First-principles data

At the HSE06-D3(BJ)//r²SCAN+rVV10 level, the reaction Ni(CO)4 → Ni(CO)3* + CO (neutral ligand's displacement) on α-cristobalite SiO<sub>2</sub>(101) terminated by 4.9 non-geminal single silanol groups per nm² (1.63 nm² simulation cell) (remark: not checked against measurements) shows an E<sub>a</sub> from the adsorbed state of 1.08 eV, a TS energy vs. separated reactants of 0.56 eV, a reverse barrier height with respect to the products in their adsorbed state of 0.06 eV and an E<sub>a</sub>,overall incl. desorption (largest energy increase from any state to a later one) of 1.20 eV.